Calculated properties

At the DFT-LDA level, ordered In0.5Ga0.125Al0.375Sb (space group R3m, No. 160) shows a calculated energy of the lowest unoccupied state relative to the highest occupied state of 0.000 eV. At the HSE06 hybrid DFT level, a Ge-on-As substitution (Ge(As)) (site 1 of 4) in ordered In0.875Ga0.125As0.5Sb0.5 (space group Pm, No. 6) (substitution level 1/8) shows a calculated energy of the lowest unoccupied state relative to the highest occupied state of 0.000 eV. According to TPSS, a neutral Sb monovacancy (V(Sb)) (site 3 of 3) in InGa5P3Sb3 (space group P1, No. 1) (simulation box of 24 atoms) has a calculated energy of the lowest unoccupied state relative to the highest occupied state of 0.000 eV. At the DD-RSH-CAM level, a neutral Br monovacancy (V(Br)) in Cs2KCrBr6 (space group Fm-3m, No. 225) (simulation box of 30 atoms) shows a calculated energy of the lowest unoccupied state relative to the highest occupied state of 3.860 eV, a net spin magnetisation per cell of 10 μ_B and a maximum local spin moment of 3.693 μ_B.